{"formula": "H2S on Si-H-terminated α-cristobalite SiO2(101) (4.9 Si-H per nm²)", "case": "coverage 0.61 per nm², intact", "xc": "r²SCAN+rVV10", "remark": "not checked against measurements", "electronic adsorption energy ΔE_ads, exothermic negative [eV]": -0.22}
{"formula": "CF4 adsorbed on CH3-terminated Si(111), with one CH3 on each top Si atom", "case": "coverage 0.87 per nm², intact", "xc": "rev-vdW-DF2//r²SCAN+rVV10", "remark": "not checked against measurements", "electronic adsorption energy ΔE_ads, exothermic negative [eV]": -0.12}
{"formula": "Mo(N(CH3)2)4 adsorbed on Mo(110)", "xc": "rev-vdW-DF2", "remark": "this method missed its lab check; some starts fell apart, so it may be short-lived", "adsorbate binding energy (negative = attractive) [eV]": -4.01, "formation energy w.r.t. Mo(s) + CH4(g) + NH3(g) + H2(g) [eV]": 5.19}
{"formula": "SiCl4/a-Al2O3 (7.2 F nm⁻²)", "case": "coverage 0.90 per nm², intact", "xc": "r²SCAN+rVV10", "remark": "not checked against measurements; one small patch, and a learned potential made the glass; the surface is metastable, as it has a lower form", "electronic adsorption energy ΔE_ads, exothermic negative [eV]": -0.61}
{"formula": "SiMe3(NMe2) adsorbed on bare β-Si3N4(0001)", "case": "coverage 0.67 per nm², intact", "xc": "RPBE-D3//r²SCAN+rVV10", "remark": "not checked against measurements; the surface is metastable, as it has a lower form; at best metastable, as a reacted form is lower in r2SCAN+rVV10", "electronic adsorption energy ΔE_ads, exothermic negative [eV]": -2.10}
{"formula": "ZnMe2 adsorbed on amorphous HfO2 with 6.7 OH per nm²", "case": "coverage 0.84 per nm², intact", "xc": "r²SCAN+rVV10", "remark": "not checked against measurements; one small patch, and a learned potential made the glass", "electronic adsorption energy ΔE_ads, exothermic negative [eV]": -0.82}
{"formula": "SiCl(CH3)3/Ru(0001) adsorption system", "xc": "rev-vdW-DF2", "remark": "this method missed its lab check", "adsorbate binding energy (negative = attractive) [eV]": -0.70, "energy of formation from CH4(g), SiH4(g), HCl(g) and H2(g) [eV]": -1.05}
{"formula": "Si0.5Ge0.5(100) with OH on each dimer's Si and H on its Ge, on alternate sides of the row, with adsorbed HCl", "case": "coverage 0.82 per nm², intact", "xc": "HSE06-D3//r²SCAN+rVV10", "remark": "not checked against measurements; one random arrangement of the alloy", "electronic adsorption energy ΔE_ads, exothermic negative [eV]": -0.52}